DFT results

Q: What does r2SCAN meta-GGA give for Hf4Fe3Zn [P4/mmm]?
A: The average volume per atom is 16.2 Å³ per atom.

Q: What does r2SCAN+rVV10 give for GaPoI [Pnnm]?
A: The average volume per atom is 35.7 Å³ per atom.

Task: estimate the r2SCAN meta-GGA result for Ba6RhAg2 [P21/c].
Answer: average volume per atom 44.8 Å³ per atom

Q: What does r2SCAN meta-GGA give for ScMg2ZrCu2Au2 [P-4m2]?
A: The average volume per atom is 17.4 Å³ per atom.

Q: What does r2SCAN meta-GGA give for Sr3MgOs2O9 [P-3m1]?
A: The average volume per atom is 12.3 Å³ per atom.

Task: estimate the r2SCAN meta-GGA result for Hf2GeSi [Amm2].
Answer: average volume per atom 17.4 Å³ per atom

Q: What does r2SCAN+rVV10 give for Tl2SrInCl5 [Cmc21]?
A: The average volume per atom is 34.3 Å³ per atom.

Q: What does r2SCAN meta-GGA give for Pt2AgB [Cmcm]?
A: The average volume per atom is 13.8 Å³ per atom.

Task: estimate the r2SCAN meta-GGA result for Rb2ZnPd2O6 [C2/m].
Answer: average volume per atom 14.5 Å³ per atom

Task: estimate the r2SCAN meta-GGA result for SrLaNi4 [F-43m].
Answer: average volume per atom 16.3 Å³ per atom

Task: estimate the r2SCAN meta-GGA result for NbCoNiGa [F-43m].
Answer: average volume per atom 13.2 Å³ per atom

Q: What does r2SCAN meta-GGA give for La3Fe2B2N3 [I4/mmm]?
A: The average volume per atom is 14.4 Å³ per atom.